Simulation summary

NaNi2Si2 (space group I4/mmm), (001) surface, no spin; r2SCAN; surface energy 0.91 J/m²
titanium ruthenium tin silicide (Ti2Ru4SnSi) (space group I4_1/amd), (1 0 2)-oriented surface; r²SCAN+rVV10; surface energy 2.69 J/m²
ZrAl2Sn (space group I4/mmm), (111) surface; r2SCAN; surface energy 0.98 J/m²
Co2Ni2Zn (space group I4/mmm); r2SCAN; E_form -0.07 eV per atom
lutetium magnesium oxide (Lu2Mg3O6) (space group C2/m); r2SCAN; magnetic moment per atom 0.00 Bohr magnetons per atom
Li2Mg3HfW2O12 (space group R3); r²SCAN+U; atomic volume 10.6 A^3/atom
yttrium nickel boride (YNi4B) (space group P6/mmm); r2SCAN; D_calc 7.62 g/cm^3; formation energy with respect to competing phases -22 meV per atom; atomization energy per atom 5.28 eV per atom; DOS at the Fermi level 0.38 per eV per atom
thulium indium telluride (Tm2InTe) (space group Cmcm); HSE06 (remark: 4f levels left out); calculated VBM–CBM gap 0.00 eV
Sc2Ta4Al7 (space group R-3m); r2SCAN; magnetic moment per atom 0.00 Bohr magnetons per atom
iron copper silicide (Fe13Cu2Si4) (space group Cmmm); r2SCAN; magnetic moment per atom 1.59 Bohr magnetons per atom
K2Ca9Ni6Ru18P24 (space group P4mm); r2SCAN; atomic volume 16.5 A^3/atom
lithium calcium oxide (Li2CaO2) (space group Pnma); r2SCAN; hole polaron level depth (ε_pol − E_VBM) 1.96 eV; stabilisation energy of the self-trapped hole relative to the delocalised hole 0.64 eV
tungsten gallium silicide (W3Ga2Si4) (space group I4/mmm); r²SCAN+rVV10; magnetic moment per atom 0.00 Bohr magnetons per atom
lead platinum telluride (PbPtTe) (space group P2_13); r2SCAN; B0 91 GPa
Hf2CS2(0001) surface (space group P-3m1), slab: large; RPBE; DFT-RPBE adsorption energy E_ads of H 0.37 eV
zirconium telluride (Zr25Te48) (space group P-31m); r2SCAN; D_calc 5.99 g/cm^3; formation energy with respect to competing phases -3 meV per atom; atomization energy per atom 4.51 eV per atom; DOS at the Fermi level 0.27 per eV per atom